First-principles data

Task: estimate the r2SCAN+rVV10 result for a short-circuited Au(111)/wurtzite GaN(0001)/Au(111) capacitor (8 cation planes thick, fcc Au strained to fit the film, abrupt single-domain model, at the interface that the polarization points toward) (remark: not checked against measurements).
Answer: number of contacts per unit area between film Ga and electrode Au atoms 19.6 per nm², minimum distance between Ga in the film and Au in the electrode 2.54 Å and mean interfacial bond length between film Ga and electrode Au 2.70 Å